First-principles data

With PBEsol, we obtain for Hf<sub>2</sub>CN<sub>4</sub> (P-3m1) a hole mass (harmonic mean over directions) of 1.323 m_e, a shear modulus (Hill average) of 32.58 GPa, a Young's modulus (Hill average) of 92.08 GPa, an elastic constant C11 of 232.8 GPa and an elastic constant C12 of 163.7 GPa.
With PET-OMat-S (machine-learned potential), we obtain for Cs<sub>2</sub>KYCl<sub>6</sub> (Fm-3m) a formation energy of -2.3 eV per atom.
Calculations on Li<sub>2</sub>B<sub>2</sub>ZrO<sub>6</sub> (R-3m) with mBJ yield an electron effective mass of 1.69 electron masses.
With r2SCAN, we obtain for Sr5AsP7 (Cm) a calculated band gap of 1.3 eV.
Calculations on CuGa3P2Se2 (P-4m2) with r2SCAN yield a formation energy of -0.5 eV per atom.
With r2SCAN, we obtain for chalcopyrite CuAlSe2 (I-42d) (+2% biaxial strain in the (100) plane, other dimensions held) (remark: without LO-TO splitting) a highest zone-center phonon of 352 cm⁻¹.
With HSE06, we obtain for EuRhGa (P4/nmm) a transverse speed of sound in a polycrystal of 1.945 km/s and an elastic Debye temperature of 224.6 K.
Calculations on PoSe<sub>2</sub> (C2/m) with r²SCAN+rVV10 yield a volume of 29 Å³ per atom.
Calculations on LaSc<sub>2</sub>AlN<sub>4</sub> (R3m) with HSE06 yield a calculated band gap of 0.6 eV.
With SCAN, we obtain for rock-salt WC (remark: doubtful) a mean Fermi velocity of 7.820 10⁵ m/s.
With r2SCAN, we obtain for Ga<sub>5</sub>AlP<sub>4</sub>As<sub>2</sub> (Pmm2) a calculated band gap of 1.6 eV.
With HSE06, we obtain for NaInSe2 (I-42d) a calculated smallest direct gap of 2.408 eV.
Calculations on Co<sub>2</sub>Al<sub>2</sub>Ge (C2/m) with LDA yield a density of states within about 0.4 eV of the Fermi level of 0.609 states/eV per atom.
Calculations on MnFeIrSn (Pmmm) with PBEsol yield a density of states within about 0.2 eV of the Fermi level of 0.889 states/eV per atom, a mean Fermi velocity of 2.330 10⁵ m/s, a spin polarisation near the Fermi level of -36.00 %, a shear modulus (Hill average) of 75.04 GPa, a Young's modulus (Hill average) of 196.4 GPa and a largest spin moment on one atom of 3.181 μB.
Calculations on Pt<sub>3</sub>In (R-3m) with HSE06 yield a calculated band gap of 0.0 eV. Measurements on Pt3In (Cu3Au type, Pm-3m) find a band gap of 0 eV (a metal, no gap).
Calculations on Sr2P2O7 (C2/m) with r2SCAN yield a static dielectric constant of 8. When Sr2P2O7 (α, Pnma) is measured, the static permittivity is 7.1 (ceramic, at microwave frequency).
With DD-r²SCANH, we obtain for Sc2AlN3 (C2/m) (+1.5% shear strain between [010] and [100]) a calculated smallest direct gap of 2.553 eV.
Calculations on Zr<sub>3</sub>S<sub>2</sub>Se<sub>4</sub> (R3) (at 1 GPa) with rVV10 yield a lowest optical phonon at the zone centre (negative if imaginary) of 62.43 cm⁻¹.
With rVV10, we obtain for Sn2SiS3Se3 (P3m1) an elastic constant C13 of 15.19 GPa, an elastic constant C33 of 34.49 GPa, an elastic constant C44 of 8.06 GPa and a Poisson's ratio (Hill average) of 0.288.
With WC, we obtain for tetragonal BaWO<sub>4</sub> (at 3 GPa) a volume of 16 Å³ per atom.
Calculations on NaCsSeO<sub>4</sub> (I-4) with MS-B86bl yield an electron effective mass of 0.70 electron masses.
With r2SCAN, we obtain for Cu<sub>5</sub>Sn (P2/m) a lattice constant a of 3.904 Å, a lattice constant b of 3.895 Å, a density of 9.189 g/cm³, a mean distance to the nearest neighbour of 2.546 Å and a mean distance from Sn to its 12 nearest neighbours of 2.693 Å.
Calculations on LaCo<sub>2</sub>Al<sub>2</sub>B (P4/mmm) with PBEsol yield a bulk modulus of 124 GPa.
With rVV10, we obtain for Zr<sub>2</sub>PbGeS<sub>6</sub>Se<sub>2</sub> (Cm) a hole mass (harmonic mean over directions) of 0.471 m_e, a shear modulus (Hill average) of 16.25 GPa, a Young's modulus (Hill average) of 40.69 GPa, a highest zone-centre vibration of the computed cell of 493.1 cm⁻¹ and a Poisson's ratio (Hill average) of 0.252.